Computed values

TaCrGe(10-10) surface (No. 189), non-spin-polarized
functional: DFT (PBEsol)
surface energy per unit area: 2.82 J m-2

Na2O2 (P-62m), (11-20) surface
functional: DFT (r2SCAN)
surface energy per unit area: 0.63 J m-2

Tl4CaTe3 (I4/mcm), (110) surface
functional: r²SCAN+rVV10
surface energy per unit area: 0.38 J m-2

Nb2S(001) surface (No. 129)
functional: r²SCAN+rVV10
surface energy per unit area: 0.35 J m-2

SOF2(111) surface (No. 14)
functional: r²SCAN+rVV10
surface energy per unit area: 0.14 J m-2

RhPdP(331) surface (No. 216)
functional: DFT (PBEsol)
surface energy per unit area: 1.32 J m-2

Ge3AsP(20-1) surface (No. 12)
functional: DFT (r2SCAN)
surface energy per unit area: 0.67 J m-2

MgHgSn2P4(100) surface (No. 121)
functional: r²SCAN+rVV10
remark: may be polar
surface energy per unit area: 0.97 J m-2